Calculated properties

dissociation of adsorbed BH2 into adsorbed BH and H on Ru(0001) by optB88-vdW//rev-vdW-DF2 (remark: the same calculation in rev-vdW-DF2 missed its lab check) → barrier height from the adsorbed reactant to the transition state 0.14 eV
the reaction MoF2* → MoF* + F* on Mo(110) precovered with 8.0 N per nm², 1.12 nm² cell by RPBE//rev-vdW-DF2 (remark: the surface itself rearranges; only an estimate, as no saddle converged; the top lies below the separated reactants or products) → barrier height from the adsorbed reactant to the transition state 0.30 eV, reverse barrier height, Eb,rev, from products at infinite separation on the surface -0.01 eV, ETS(covered) − ETS(clean), both relative to the gas phase -0.49 eV